Calculations on fluorite-type cobalt disilicide with WC yield a density of states within about 0.4 eV of the Fermi level of 0.373 states/eV per atom. With PBEsol, we obtain for Si substituting for C (next to 3 Ni and 6 Ti) in TiNiC (P-62m) (1 in 9) a density of states within about 0.4 eV of the Fermi level of 0.534 states/eV per atom. Calculations on ordered Hf₀.₇₅Zr₀.₂₅TiGe (#38) with r2SCAN yield a density of states within about 0.4 eV of the Fermi level of 0.861 states/eV per atom and an energy of mixing from HfTiGe and ZrTiGe in the I4/mmm structure of 0.906 meV/atom. Calculations on a tellurium substitutional on sulfur (next to 1 Mo and 2 Nb) in a sheet of NbMoS₂Se₂ (1 in 12) with HSE06 yield a density of states within about 0.4 eV of the Fermi level of 0.260 states/eV per atom. With HSE06, we obtain for a boron substitutional on aluminum in beta-cobalt aluminide (3.12% B) (remark: doubtful: the k-mesh, or the interpolation on it, may be too coarse) a density of states within about 0.4 eV of the Fermi level of 0.278 states/eV per atom. Calculations on a tin substitutional on gallium in Ba-Ru-Ir-Ga compound Ba₂RuIrGa₆ (#225) (1 in 24) with r2SCAN (remark: doubtful: this method may have relaxed the cell to another structure than the given one) yield a density of states within about 0.4 eV of the Fermi level of 0.319 states/eV per atom. Calculations on a neutral palladium-on-bismuth antisite in Bi-Pd compound Bi₂Pd (#225) (24-atom cell) with LDA yield a density of states within about 0.4 eV of the Fermi level of 0.461 states/eV per atom. Calculations on a rhenium substitutional on manganese in Mn-Al compound Mn₃Al₁₀ (#194) (1 in 6) with AM05 yield a density of states within about 0.4 eV of the Fermi level of 0.521 states/eV per atom, a spin polarisation near the Fermi level of 8.80 %, a net spin moment of the cell of 4.192 μB and a largest spin moment on one atom of 1.195 μB. Calculations on a manganese substitutional on nickel in Ru-Ni-Ga compound RuNi₂Ga₃ (#123) (1 in 8) with PBEsol yield a density of states within about 0.4 eV of the Fermi level of 0.456 states/eV per atom, a spin polarisation near the Fermi level of -4.71 %, a net spin moment of the cell of 2.184 μB and a largest spin moment on one atom of 2.394 μB. Calculations on a neutral native nickel interstitial in La-Ni-Zn compound La₂Ni₃Zn₅ (#115) (30-atom cell) with HSE06 yield a density of states within about 0.4 eV of the Fermi level of 0.414 states/eV per atom. With vdW-DF2, we obtain for Sb substituting for P (3-fold site) in Sr3Ag2Zn2P4 (P-3m1) (1 in 12) (remark: doubtful) a density of states within about 0.4 eV of the Fermi level of 0.107 states/eV per atom. Calculations on a rhodium substitutional on manganese in manganese gallium germanide MnGaGe (#129) (1 in 8) with SOGGA yield a density of states within about 0.4 eV of the Fermi level of 0.574 states/eV per atom, a spin polarisation near the Fermi level of -38.91 %, a net spin moment of the cell of 11.11 μB and a largest spin moment on one atom of 1.837 μB. Calculations on the La-Pd-Ga-Al compound LaPdGa₂Al₄ (#123) with PBEsol yield a density of states within about 0.4 eV of the Fermi level of 0.242 states/eV per atom. With HSE03, we obtain for a zinc substitutional on iron (next to 4 B, 6 Co, 4 Fe and 1 Ni) in iron cobalt nickel boride Fe₃Co₄NiB₄ (#38) (1 in 9) a density of states within about 0.4 eV of the Fermi level of 0.320 states/eV per atom, a spin polarisation near the Fermi level of -26.70 %, a net spin moment of the cell of 39.95 μB and a largest spin moment on one atom of 2.974 μB. Calculations on I substituting for S in V2CS (R-3m) (1 in 7) with LDA yield a density of states within about 0.4 eV of the Fermi level of 0.699 states/eV per atom. With r2SCAN-L, we obtain for Ta2CSe2 (C2/m) a density of states within about 0.4 eV of the Fermi level of 0.232 states/eV per atom. Calculations on the Nb-Ir compound NbIr (#123) with r2SCAN+SOC yield a density of states within about 0.4 eV of the Fermi level of 0.821 states/eV per atom. With OFR2, we obtain for a neutral Ti-on-Ta antisite (site 1 of 2) in Ti3Ta2Ru4Co (P4mm) (40-atom cell) a density of states within about 0.4 eV of the Fermi level of 0.858 states/eV per atom. Calculations on a neutral hafnium vacancy in hafnium zirconium nitride HfZr₅N₆ (#187) (48-atom cell) with N12 yield a density of states within about 0.4 eV of the Fermi level of 0.274 states/eV per atom. With HSE06, we obtain for a neutral carbon vacancy (next to 6 Nb) in Nb₃TiC₂Sn₂ (#156) (32-atom cell) a density of states within about 0.4 eV of the Fermi level of 0.426 states/eV per atom. With r2SCAN, we obtain for a platinum substitutional on rhodium in A15 Cr₃Rh (1 in 8) a density of states within about 0.4 eV of the Fermi level of 1.360 states/eV per atom. With r2SCAN, we obtain for La₈As₄PSe₃ (#166) a density of states within about 0.4 eV of the Fermi level of 0.339 states/eV per atom. Calculations on an iron substitutional on tungsten in hexagonal tungsten carbide (1 in 18) with AM05 (remark: doubtful: the average over energy may be far from the value at the Fermi level itself, and can even change the other way) yield a density of states within about 0.4 eV of the Fermi level of 0.176 states/eV per atom. Calculations on a neutral Pd vacancy (site 2 of 4) in Pd9Cu2Bi (P4/mmm) (24-atom cell) with r2SCAN+D3(BJ) yield a density of states within about 0.4 eV of the Fermi level of 0.731 states/eV per atom.